r2SCAN predicts that a Ga atom (bonded to 4 O; 2.57 Å from the defect) at interstitial H (charge +1; as a hydroxyl; nearest metals In at 2.5 Å, Ga at 2.6 Å, Ga at 2.7 Å, Zn at 2.7 Å and In at 3.0 Å) in amorphous InGaZnO4 (a-InGaZnO4) (remark: not checked against measurements; a learned potential made the glass; without the cell's charged background, about 0.2 eV higher per unit of positive charge; with the core hole its sign may differ) has a Ga 1s binding energy shift without final-state effects, relative to the Ga average in the defect-free film of -0.18 eV and an initial-state Ga 1s core-level binding energy shift relative to the same atom in the defect-free structure of 0.13 eV.